Simulation summary

Calculations on Cu1 Ge2 Sr2 (C2/m, monoclinic) with vdW-DF3-opt2 yield a theoretical energy gap of 0.0 eV.

With PBEsol, we obtain for a neutral Cu-on-Sn antisite (next to 2 Au, 2 Cu and 8 Pd) in Pd6AuCu2Sn3 (Pmmm) (24-atom cell) an average DOS within approximately ±0.4 eV of the Fermi level of 0.339 states/eV per atom.

With r2SCAN, we obtain for Si replacing C (next to 2 W) in C2 W1 Y1 (Pnma, orthorhombic) (1 in every 16 substituted) an average DOS within approximately ±0.4 eV of the Fermi level of 0.305 states/eV per atom.

With r2SCAN, we obtain for Ta replacing Zr in Ge1 Ni2 Sb1 Zr2 (Fdd2, orthorhombic) (1 in every 8 substituted) a substitution energy E_sub of 2.1 eV.

Calculations on Au1 In2 Ni1 Pd1(11-20) surface (P3m1, trigonal) (t_film = 4.3 Å) with HSE06 (remark: doubtful) yield a work function of 4.3 eV.

With PBEsol, we obtain for Co replacing vanadium in corundum divanadium trioxide (R-3c, rhombohedral) (1 in every 16 substituted) an a-axis lattice constant of 4.782 Å, a c-axis lattice parameter of 14.15 Å, an average of the 6 shortest interatomic distances from the doping site of 2.022 Å and a volume change per atom of -0.283 %.

With SG4, we obtain for Ni replacing Ir (4-fold site) in Ba1 Ir2 Sn2 (Cmme, orthorhombic) (1 in every 12 substituted) an average DOS within approximately ±0.4 eV of the Fermi level of 0.634 states/eV per atom.

With PBEsol, we obtain for a (110) slab of Au1 La3 Rh1 (~12 Å thick, indexed on the ordered crystal's axes, outermost La replaced by Y) a mean nearest-neighbor separation of 2.783 Å, a thickness between the outermost atoms of 9.825 Å and a distance from a substituted site to the nearest host atom in the film of 2.644 Å.